Task: estimate the transition-state theory on r2SCAN+rVV10 (no better than guessing on published processes) result for the initial uptake of MoOF4 after the inhibitor acetylacetone (enol) (100 Pa; a full layer wherever it stays) on clean W(110) vs. a-Si3N4 bearing 4.3 NH2/nm² and 4.3 NH/nm² (at 10 Pa precursor) (remark: this method missed its lab check on sticking probabilities; first steps on ideal surfaces, not a film's selectivity; one patch of a glass that a learned potential made; the limits are for a further step that takes 1 s or no time; the slab has a lower form; this approach missed its lab check on selectivity; uptake on W(110) may be too high).
Answer: log10 uptake-rate ratio, W(110) over Si3N4, at 550 °C (lower bound) 3.6 and upper end of the range of log10(rate on W(110) / rate on Si3N4) for uptake at 550 °C 6.4